r²SCAN gives Ba₆Mg₇H₂₆ (Immm) (300 K) a cubic forces at classical thermal displacements percent of harmonic of 20, a four phonon percent of heat carrying phonons scattering of 10 and a tunnelling percent of conductivity of 9.